[RPBE] Mo substituting for Cu at the Σ5 (310)[001] symmetric tilt grain boundary in θ-CuAl2, one solute atom per 0.91 nm² (remark: not checked against measurements; a lower, rearranged form isn't counted; may depend strongly on the coverage): Rice-Wang ΔW_sep per solute, most favorable free-surface site on either side of the fracture (< 0 embrittling) = -0.06 eV
[RPBE+D4] As-on-Si substitution at the coincidence heterointerface of Pnma NiSi(010) and bilayer graphene (BLG), a single solute atom per 1.13 nm², 4:21 in-plane cell ratio, misoriented by 12.6°, graphene strained 2.4%/1% (remark: the same calculation in r2SCAN missed its lab check; an idealized interface, with no sites tried inside the graphene): Rice-Wang strengthening energy per solute atom (positive = strengthening, negative = embrittling), solute remaining on the NiSi surface = 0.08 eV
[RPBE] Ru-for-Al substitution at the Σ3 (112)[1-10] STGB of L1_2 Al3Sc, 1 solute atom per 1.64 nm² (remark: not checked against measurements; the cut leaves faces that lie above the crystal's plain ones): Rice-Wang ΔW_sep per solute, most favorable free-surface site on either side of the fracture (< 0 embrittling) = -0.20 eV
[RPBE] Si at the Mo(110)/TaN(0001) coincidence interface with N-terminated WC-type TaN, interfacial solute density of one atom per 1.05 nm², 15:14 surface cells in coincidence at 0.4°, TaN side strained by 1.4% and -0.7% (remark: the same calculation in r2SCAN missed its lab check; an idealized interface, with no sites tried inside the TaN; the fracture surfaces are metastable): change in Griffith work of interfacial separation per solute atom (Rice-Wang, negative if embrittling), solute on the molybdenum fracture surface = -1.18 eV